Simulation summary

ZnRhMg in I4/mmm, No. 139 was studied in PET-OMat-S (machine-learned potential), where its Voigt–Reuss–Hill shear modulus equals 20.06 GPa, its Young's modulus E in the Hill approximation equals 55.74 GPa, its single-crystal elastic constant C11 equals 104.3 GPa, its single-crystal elastic constant C12 equals 74.79 GPa, its single-crystal elastic constant C13 equals 65.54 GPa and its single-crystal elastic constant C33 equals 140.5 GPa. Ba2IrZn6 in P-3m1 was studied in PET-OMat-S (machine-learned potential) (remark: doubtful: it relaxed to a cell whose proportions differ from the given one's by over 8%), where its Voigt–Reuss–Hill shear modulus equals 14.82 GPa, its Young's modulus E in the Hill approximation equals 38.55 GPa, its single-crystal elastic constant C11 equals 45.38 GPa, its single-crystal elastic constant C12 equals 25.08 GPa, its single-crystal elastic constant C13 equals 19.02 GPa and its single-crystal elastic constant C33 equals 78.11 GPa. Al9Nb2Ta in C2/m, No. 12 was studied in PET-OMat-S (machine-learned potential), where its Voigt–Reuss–Hill shear modulus equals 92.74 GPa, its Young's modulus E in the Hill approximation equals 223.1 GPa, its Poisson's ratio (Voigt–Reuss–Hill average) equals 0.203, its isotropic aggregate VP equals 6.874 km/s, its polycrystalline shear wave velocity equals 4.197 km/s and its θD from elastic constants equals 547.4 K. Pb6Se5 in C2/m, No. 12 was studied in MACE-MPA-0 (machine-learned potential), where its Voigt–Reuss–Hill shear modulus equals 12.58 GPa, its Young's modulus E in the Hill approximation equals 32.77 GPa, its Poisson's ratio (Voigt–Reuss–Hill average) equals 0.302, its isotropic aggregate VP equals 2.356 km/s, its polycrystalline shear wave velocity equals 1.254 km/s and its θD from elastic constants equals 132.9 K. Within PET-OMAD-S (machine-learned potential), Al2GaLa2Ge in P-6m2, No. 187 is found to have a Voigt–Reuss–Hill shear modulus of 43.37 GPa, a Young's modulus E in the Hill approximation of 106.7 GPa, a single-crystal elastic constant C11 of 131.5 GPa, a single-crystal elastic constant C12 of 47.53 GPa, a single-crystal elastic constant C13 of 36.85 GPa and a single-crystal elastic constant C33 of 96.36 GPa. Within PET-MAD-S 1.6 (machine-learned potential), Al3Ag2CuY3 in P-62m, No. 189 is found to have a Voigt–Reuss–Hill shear modulus of 41.53 GPa, a Young's modulus E in the Hill approximation of 105.3 GPa, a single-crystal elastic constant C11 of 120.1 GPa, a single-crystal elastic constant C12 of 39.04 GPa, a single-crystal elastic constant C13 of 63.00 GPa and a single-crystal elastic constant C33 of 113.3 GPa. Within MACE-MPA-0 (machine-learned potential), PbHfCa2O6 in P21/c, No. 14 is found to have a Voigt–Reuss–Hill shear modulus of 71.51 GPa, a Young's modulus E in the Hill approximation of 183.9 GPa, a Poisson's ratio (Voigt–Reuss–Hill average) of 0.286, an isotropic aggregate VP of 5.878 km/s, a polycrystalline shear wave velocity of 3.217 km/s and a θD from elastic constants of 448.5 K. Within PET-OMAD-S (machine-learned potential), Mo2AsS2 in P21/m, No. 11 is found to have a Voigt–Reuss–Hill shear modulus of 57.75 GPa, a Young's modulus E in the Hill approximation of 146.3 GPa, a Poisson's ratio (Voigt–Reuss–Hill average) of 0.267, an isotropic aggregate VP of 5.241 km/s, a polycrystalline shear wave velocity of 2.954 km/s and a θD from elastic constants of 383.5 K. Within PET-OMat-S (machine-learned potential), Al3Pd2PtZr3 in P-62m, No. 189 (remark: doubtful: it relaxed to a cell whose proportions differ from the given one's by over 8%) is found to have a Voigt–Reuss–Hill shear modulus of 33.77 GPa, a Young's modulus E in the Hill approximation of 93.68 GPa, a single-crystal elastic constant C11 of 191.6 GPa, a single-crystal elastic constant C12 of 86.39 GPa, a single-crystal elastic constant C13 of 135.9 GPa and a single-crystal elastic constant C33 of 146.1 GPa. InHgTeI in P3m1, No. 156 was studied in rVV10, where its Voigt–Reuss–Hill shear modulus equals 10.29 GPa, its Young's modulus E in the Hill approximation equals 26.81 GPa, its single-crystal elastic constant C11 equals 40.84 GPa, its single-crystal elastic constant C12 equals 13.07 GPa, its single-crystal elastic constant C13 equals 16.15 GPa and its single-crystal elastic constant C33 equals 32.17 GPa. Within MACE-MPA-0 (machine-learned potential), ordered In0.5Ga0.5Se in P4/mmm, No. 123 is found to have a Voigt–Reuss–Hill shear modulus of 22.34 GPa, a Young's modulus E in the Hill approximation of 58.12 GPa, an energy relative to the composition-weighted average of InSe and GaSe in their Fm-3m forms of 9.589 meV/atom, a Poisson's ratio (Voigt–Reuss–Hill average) of 0.301, an isotropic aggregate VP of 3.643 km/s and a polycrystalline shear wave velocity of 1.944 km/s. Tl2BeSiTe4 in I-42m, No. 121 was studied in DFT (PBEsol), where its Voigt–Reuss–Hill shear modulus equals 16.37 GPa, its Young's modulus E in the Hill approximation equals 41.61 GPa, its single-crystal elastic constant C11 equals 43.92 GPa, its single-crystal elastic constant C12 equals 20.56 GPa and its single-crystal elastic constant C13 equals 18.39 GPa.